With HSE06 hybrid DFT, we obtain for Zr on Si's site next to Zr on Si's site in α-quartz SiO2 [P3221] (in its lowest form at each charge) (remark: the pair may not be bound; depends on the cell's size; not checked against measurements) a pressure coefficient of the transition level's height above the valence band (+1/0) of 146 meV/GPa and a pressure coefficient of the transition level's depth below the conduction band (+1/0) of -41 meV/GPa. Calculations on N on O's site next to Si on Al's site in rhombohedral LaAlO3 [R-3c] (in its lowest form at each charge) with HSE06 hybrid DFT (remark: rough, as the host's stress is far from linear; not checked against measurements) yield a pressure coefficient of the transition level's height above the valence band (+4/+1) of -37 meV/GPa and a pressure coefficient of the transition level's depth below the conduction band (+4/+1) of 28 meV/GPa.